Computed values

Formula	Space group	Theory	Result
BiPt3O6	Cmmm	r²SCAN	principal EFG component V_zz at the Bi site -4.86 ×10²¹ V/m²; η of the EFG at Bi 0.59; magnitude of C_Q(Bi) 49.5 MHz; highest ν_NQR(Bi) 8.02 MHz
Y₂AgIn₂	#127	r²SCAN	principal EFG component V_zz at the Y site -5.51 ×10²¹ V/m²; η of the EFG at Y 0.57; principal EFG component V_zz at the Ag site 3.22 ×10²¹ V/m²; η of the EFG at Ag 0.00; principal EFG component V_zz at the In site -14.4 ×10²¹ V/m²; η of the EFG at In 0.17
Rb₃YAc₂Te₆	#12	r²SCAN+rVV10	principal EFG component V_zz at the Y site 0.063 ×10²¹ V/m²; η of the EFG at Y 0.19; principal EFG component V_zz at the Ac site 6.01 ×10²¹ V/m²; η of the EFG at Ac 0.03
Rb₃Ca₂MgCl₉	#164	r²SCAN+rVV10	principal EFG component V_zz at the Ca site -0.086 ×10²¹ V/m²; η of the EFG at Ca 0.00; magnitude of C_Q(Ca) 0.085 MHz; highest ν_NQR(Ca) 0.018 MHz; principal EFG component V_zz at the Mg site 0.041 ×10²¹ V/m²; η of the EFG at Mg 0.00